Compound & Space group & Case & Functional & Result \\
\hline
Al$_3$VO$_6$ & Pna2$_1$ & - & r2SCAN+U & ρ 4.03 g/cm³; energy relative to competing phases 35 meV/atom \\
Al$_6$C$_5$ & P$\bar{3}$m1 & - & r2SCAN meta-GGA & ΔE$_f$ -0.02 eV atom⁻¹ \\
OsBe$_5$ & F$\bar{4}$3m & hydrogen interstitial & r2SCAN meta-GGA & interstitial hydrogen binding energy -0.35 eV; ΔV on adding one H atom 3.2 Å3; change in total magnetization of the cell upon insertion of one H atom 0.00 μ_B \\
NaAg$_2$Mg$_2$Ga$_3$S$_8$ & P$\bar{4}$ & - & HSE06 hybrid DFT & ΔE$_f$ -0.97 eV atom⁻¹ \\